Within DFT-HSE06, MgYCuZn (F-43m) is found to have a bulk modulus of 64 GPa.
Within DFT-PBEsol, ZrNbWPd (No. 71) (+1% [010] uniaxial strain) is found to have a density of electronic states g(E) within roughly 0.2 eV on either side of the Fermi level of 0.790 states/eV per atom, an elastic strain energy of 0.923 meV atom⁻¹ and a uniaxial stress (+ tensile, − compressive) of 1.624 GPa.